- neutral aqueous hydrolysis of Ge(OH)3–OGe(OH)3 (a cluster mimicking GeO2) at the Ge–O bond, 1 additional explicit water molecule(s), neat water, associative pathway: ωB97M-V/SMD//B3LYP-D4 (remark: this method missed its lab check) Gibbs energy barrier at 25 °C (largest rise from the reactants or any minimum reached first) 71.4 kJ/mol, log10 of the Eyring rate per bond in s⁻¹ (25 °C, in pure water) 0.3
- aqueous Hf-O scission with HCl as the etching species (Hf(OH)F2-OHf(OH)3 cluster for HfO2), 1 M pre-complexed etchant, +3 explicit H2O, new metal-ligand bond forms first: LC-ωPBE-D3(BJ)/SMD//B3LYP-D4 (remark: this method missed its lab check; the metal has fewer neighbors than in many solids, so may react far more easily than its film; the metal may hold too few waters; ωB97M-V's barriers on metals are below measured ones; forms with a further bridge, which can be much lower, were left out) Gibbs energy barrier at 25 °C (largest rise from the reactants or any minimum reached first) 68.1 kJ/mol, log10 of the Eyring rate per bond in s⁻¹ (25 °C, 1 mol/L of preassociated etchant) 0.9
- aqueous In-P scission with HF as the etching species (In(OH)2(H2O)-PH2 cluster for InP), 1 further explicit water, etchant at 1 mol/L, an alternative to the lowest path found, a path on which the metal first binds the new group: ωB97M-V/C-PCM//B3LYP-D4 (remark: this method missed its lab check; the metal has fewer neighbors than in many solids, so may react far more easily than its film; the metal may hold too few waters; ωB97M-V's barriers on metals are below measured ones) Gibbs energy barrier at 25 °C (largest rise from the reactants or any minimum reached first) 96.4 kJ/mol
- NH3-assisted hydrolysis of the Ge–Si bond in the SiGe cluster model GeH(OH)2-SiH3 in aqueous solution, 3 extra explicit H2O, [etchant] = 1 M, associative pathway: PBE0-D3(BJ)/SMD//B3LYP-D4 (remark: this method missed its lab check; ωB97M-V's barriers for Ge and SiGe are far above those from measured etch rates) Gibbs energy barrier at 25 °C (largest rise from the reactants or any minimum reached first) 114.0 kJ/mol, log10 of the Eyring rate per bond in s⁻¹ (25 °C, 1 mol/L of etchant) -7.2
- aqueous W-O scission with HF as the etching species (WO2(OH)-OWO2OH cluster for WO3), no additional explicit H2O molecules, 1 mol/L etchant, path in which the incoming group first binds to the metal: ωB97M-V/SMD//B3LYP-D4 (remark: this method missed its lab check; the metal has fewer neighbors than in many solids, so may react far more easily than its film; the metal may hold too few waters; ωB97M-V's barriers on metals are below measured ones; forms with a further bridge, which can be much lower, were left out) Gibbs energy barrier at 25 °C (largest rise from the reactants or any minimum reached first) 42.8 kJ/mol, log10 of the Eyring rate per bond in s⁻¹ (25 °C, 1 mol/L of etchant) 5.3
- aqueous cleavage of the Si-O bond of Si(CH3)2-O in the ring Si(CH3)2O(SiH2O) (a cluster model of a low-k organosilicate) by water (helped by H3PO4), 3 extra explicit H2O, [etchant] = 1 M, associative pathway: ωB97M-V/C-PCM//B3LYP-D4 (remark: this method missed its lab check) Gibbs energy barrier at 25 °C (largest rise from the reactants or any minimum reached first) 56.2 kJ/mol, log10 of the Eyring rate per bond in s⁻¹ (25 °C, 1 mol/L of etchant) 2.9
- the aqueous cleavage of the Si-Ge bond of SiH(GeH3)(OH)-GeH3 (a cluster model of SiGe) by HF with H3O⁺, 3 further explicit waters, etchant at 1 mol/L, its parts already together, associative path: r2SCAN-D4/SMD//B3LYP-D4 (remark: this method missed its lab check; ωB97M-V's barriers for Ge and SiGe are far above those from measured etch rates) Gibbs energy barrier at 25 °C (largest rise from the reactants or any minimum reached first) 93.5 kJ/mol, log10 of the Eyring rate per bond in s⁻¹ (25 °C, 1 mol/L of preassociated etchant) -3.6
- reaction of the OH⁻ anion with GaCl2(H2O)–SbH2 (model compound for GaSb) that cleaves the Ga–Sb linkage in water, with 3 extra water molecules treated explicitly, 1 mol L⁻¹ etchant, via hydrolysis: ωB97M-V/SMD//B3LYP-D4 (remark: this method missed its lab check; the metal has fewer neighbors than in many solids, so may react far more easily than its film; the metal may hold too few waters; ωB97M-V's barriers on metals are below measured ones) Gibbs energy barrier at 25 °C (largest rise from the reactants or any minimum reached first) 99.0 kJ/mol, log10 of the Eyring rate per bond in s⁻¹ (25 °C, 1 mol/L of etchant) -4.6
- aqueous In-As scission with HF as the etching species (In(OH)2(H2O)-AsH2 cluster for InAs), 2 additional explicit water molecules, 1 M etchant, pathway in which the metal first binds the incoming group: ωB97M-V/SMD//B3LYP-D4 (remark: this method missed its lab check; the metal has fewer neighbors than in many solids, so may react far more easily than its film; the metal may hold too few waters; ωB97M-V's barriers on metals are below measured ones) Gibbs energy barrier at 25 °C (largest rise from the reactants or any minimum reached first) 102.6 kJ/mol, log10 of the Eyring rate per bond in s⁻¹ (25 °C, 1 mol/L of etchant) -5.2
- HF2⁻-mediated In–O bond cleavage in the In(OH)2(H2O)-OSi(OH)3 cluster model of indium silicate in aqueous solution, alternative path (not the lowest found) with the incoming ligand adding to the metal first, 3 extra explicit waters, 1 M etchant: ωB97M-V/SMD//B3LYP-D4 (remark: this method missed its lab check; the metal has fewer neighbors than in many solids, so may react far more easily than its film; the metal may hold too few waters; ωB97M-V's barriers on metals are below measured ones; forms with a further bridge, which can be much lower, were left out) Gibbs energy barrier at 25 °C (largest rise from the reactants or any minimum reached first) 41.2 kJ/mol
- breaking of the Hf-O bond of HfF3-OSi(OH)3 by water in aqueous solution (a model cluster for hafnium silicate), microsolvated by 3 additional waters, hydrolysis in pure water: ωB97M-V/C-PCM//B3LYP-D4 (remark: this method missed its lab check; the metal has fewer neighbors than in many solids, so may react far more easily than its film; the metal may hold too few waters; ωB97M-V's barriers on metals are below measured ones; forms with a further bridge, which can be much lower, were left out) Gibbs energy barrier at 25 °C (largest rise from the reactants or any minimum reached first) 59.4 kJ/mol, log10 of the Eyring rate per bond in s⁻¹ (25 °C, in pure water) 2.4
- the aqueous cleavage of the Si-N bond of Si(NHSiH3)(NH2)2-NH2 (a cluster model of silicon nitride) by H3PO4, 3 further explicit waters, etchant at 1 mol/L, associative path: ωB97M-V/SMD//B3LYP-D4 (remark: this method missed its lab check; ωB97M-V's Si-N barriers are far below those from measured etch rates) Gibbs energy barrier at 25 °C (largest rise from the reactants or any minimum reached first, even off the path) 37.9 kJ/mol